{"compound": "MnSnNi6", "space_group": "Fm-3m", "method": "LDA", "remark": "doubtful: it includes the strain energy of another functional's geometry", "alloy formation enthalpy from the Pm-3m parent compounds MnNi3 and SnNi3 [meV per atom]": 46.76}